Calculated properties

| Formula | Space group | System | Theory | Remark | Substitution energy [eV] |
|---|---|---|---|---|---|
| Ga1 Mg3 Y4 | P4/mmm, #123 | indium substitutional on magnesium (InMg) (next to 6 Mg and 8 Y), 1 out of 12 | SevenNet-l3i5 (machine-learned potential) | - | -1.10 |
| BaAuO2 | P63/mmc | S substituting for O, 1 in 16 | GGA-PBEsol | - | 1.56 |
| Hf1 Pd1 Si1 | Pnma, #62 | zirconium substitutional on hafnium (ZrHf), 1 out of 16 | PET-OMat-S (machine-learned potential) | - | -0.21 |
| Ta2GaC MAX phase | P6_3/mmc, #194 | zinc substitutional on gallium (ZnGa), 1 out of 8 | GGA-PBEsol | - | 0.48 |
| ZrTe2 | P63mc | As substituting for Te (site 2 of 2), 1 in 16 | LDA | doubtful: it includes the strain energy of another functional's geometry | 0.71 |
| C1 Hf1 N1 Ti1 | P4mm, #99 | boron substitutional on carbon (BC) (site 1 of 3), 1 out of 12 | r²SCAN | - | 1.29 |
| LaFeCN | P4/nmm | Mn substituting for Fe, 1 in 8 | HSE | doubtful: the cells may be in different spin or electronic states, so their differences needn't come from the stated change | -7.51 |
| Ti2Ag | I4/mmm | Re substituting for Ti, 1 in 18 | PET-OMAD-S (machine-learned potential) | - | 0.51 |
| Ru2Al3 | I4/mmm | Na substituting for Ru, 1 in 10 | GGA-PBEsol | - | 3.39 |
| Cu2 O4 Sn1 Zn1 | Pmm2, #25 | aluminum substitutional on zinc (AlZn), 1 out of 4 | r2SCAN+D3(BJ) | doubtful | -3.07 |
| MgZnMo2N4 | P-3m1 | C substituting for N (next to 3 Mg and 3 Mo), 1 in 16 | GGA-PBEsol | - | 2.61 |
| Mg3 Nb6 O11 | P-3m1, #164 | titanium substitutional on niobium (TiNb), 1 out of 12 | r2SCAN+D3(BJ) | - | -0.70 |
| Fe3 Mo1 Zr2 | R-3m, #166 | hafnium substitutional on zirconium (HfZr), 1 out of 12 | HSE | doubtful: it includes the strain energy of another functional's geometry | 0.00 |
| Al3 As2 Ga5 P6 | Cm, #8 | zinc substitutional on aluminum (ZnAl) (next to 3 As and 1 P), 1 out of 6 | HSE | doubtful: it includes the strain energy of another functional's geometry | 1.58 |
| Hg3 Mg1 Te6 Zn2 | P3m1, #156 | gallium substitutional on mercury (GaHg) (site 1 of 3), 1 out of 9 | PET-OMAD-S+D3(BJ) (machine-learned potential) | - | -0.33 |
| Hf2 Pt9 Zn1 | P4/mmm, #123 | titanium substitutional on hafnium (TiHf), 1 out of 8 | PET-MAD-S 1.6 (machine-learned potential) | - | 0.88 |
| Ag2 Hg1 S1 Sn1 Te3 | Cm, #8 | germanium substitutional on tin (GeSn), 1 out of 4 | GGA-PBEsol | - | 0.33 |
| Bi1 Sb3 Te3 | C2/m, #12 | selenium substitutional on tellurium (SeTe) (next to 3 Sb), 1 out of 18 | HSE06+D3(BJ) | - | -0.10 |
| ordered GaP0.8Sb0.2 | Cm, #8 | tin substitutional on gallium (SnGa) (site 3 of 5), 1 out of 15 | LDA | doubtful: it includes the strain energy of another functional's geometry | 1.59 |
| KLiSO4 | P63 | N substituting for O (2-fold site), 1 in 24 | GGA-PBEsol | - | 5.15 |
| orthorhombic Ca3Mn2O7 | Cmc2_1, #36 | hydrogen substitutional on oxygen (HO) (site 3 of 4), 1 out of 28 | r²SCAN | not the ground state | 2.66 |
| Ag1 In1 Te4 Zn2 | I-42m, #121 | lead substitutional on indium (PbIn), 1 out of 4 | MACE-MPA-0 (machine-learned potential) | - | 0.81 |
| L12 titanium trialuminide | Pm-3m, #221 | lead substitutional on aluminum (PbAl), 1 out of 24 | HSE | doubtful | 2.20 |
| Bi2 O10 Se3 | C2/c, #15 | bromine substitutional on selenium (BrSe) (4-fold site), 1 out of 6 | mBEEF | doubtful: it includes the strain energy of another functional's geometry | 5.61 |
| BaSi2 (barium silicide) | P6/mmm, #191 | calcium substitutional on barium (CaBa), 1 out of 12 | r2SCAN+SOC | - | 0.53 |
| Ag3 Al4 Ga1 La2 | P-4m2, #115 | germanium substitutional on gallium (GeGa), 1 out of 4 | GGA-PBEsol | - | -0.04 |
| Li2CuO2 | C2/m | N substituting for O, 1 in 12 | r²SCAN | - | 4.29 |
| Cu2 Pd1 Sc2 | P4/mbm, #127 | niobium substitutional on scandium (NbSc), 1 out of 12 | SG4 | doubtful: it includes the strain energy of another functional's geometry | 1.22 |
| Ag2 La1 Y1 | Fm-3m, #225 | lithium substitutional on silver (LiAg), 1 out of 16 | PET-OMat-S (machine-learned potential) | - | 0.71 |
| δ-AuSn | P6_3/mmc, #194 | titanium substitutional on tin (TiSn), 1 out of 16 | SevenNet-l3i5 (machine-learned potential) | - | 0.33 |
| super-Cmcm indium monoantimonide | - | zirconium substitutional on indium (ZrIn) (site 2 of 2), 1 out of 12 | PET-OMat-S (machine-learned potential) | - | -0.66 |
| La2 Na1 O6 Ru1 | P2_1/c, #14 | rhodium substitutional on ruthenium (RhRu), 1 out of 4 | r²SCAN | not the ground state; doubtful | 1.81 |